Simulation summary

- GaInBN3 (P63/m, #176): MACE-MPA-0 (machine-learned potential) (remark: doubtful: it includes the strain energy of another functional's geometry) excess enthalpy over a mechanical mixture of P63/mcm InB2N3 and P63/mcm InGa2N3 17.49 meV atom⁻¹
- GaIn2B3N6 (P-6, #174): MACE-MPA-0 (machine-learned potential) (remark: doubtful: it includes the strain energy of another functional's geometry) excess enthalpy over a mechanical mixture of P63/mcm InB2N3 and P63/mcm InGa2N3 97.15 meV atom⁻¹
- In2Ga3BN6 (P-6): DFT (LDA) (remark: doubtful: it includes the strain energy of another functional's geometry) excess enthalpy over a mechanical mixture of P63/mcm InB2N3 and P63/mcm InGa2N3 98.50 meV atom⁻¹